First-principles data

Formula & Symmetry & Method & G-modulus [GPa] & Young modulus [GPa] \\
\hline
HoInNi4 & F-43m & r2SCAN & 61 & 162 \\
Mo5N29Ti25 & P4/m & r2SCAN & 185 & 460 \\
As3FO12Sr5 apatite & - & r2SCAN & 36 & 93 \\
CoTe3 & Pnnm & r2SCAN+rVV10 & 41 & 102 \\